Computed values

When the reaction O-SiH2I* + N2O → O-SiHI(OH)* + N2 (oxidant's insertion; following O-H* + SiH2I2 → O-SiH2I* + HI; the grafted Si is bonded to one O of the surface) on (101) surface of α-cristobalite SiO<sub>2</sub> with 4.9 Q³ silanols per nm² (lateral cell size 1.63 nm²) is calculated with HSE06-D3(BJ)//r2SCAN+rVV10 with a CCSD(T) cluster correction (remark: not checked against measurements), the energy of adsorption of the unreacted species (exothermic taken as negative) is -0.30 eV, the reaction energy with reactants and products at infinite separation is -4.72 eV, the ΔE (separated reactants → adsorbed products, before desorption) is -4.85 eV and the energy required to desorb the gaseous product is 0.13 eV.
When the reaction GaCH3(g) + H* → GaH(CH3)* (insertion in a surface bond) at a surface Si atom on H-terminated Si(111) (lateral cell area of 1.15 nm²) is calculated with RPBE//r2SCAN+rVV10 (remark: not checked against measurements), the precursor-state adsorption energy before reaction (negative = bound) is 0.26 eV and the E<sub>rxn</sub> (product vs. separated reactants) is -0.66 eV.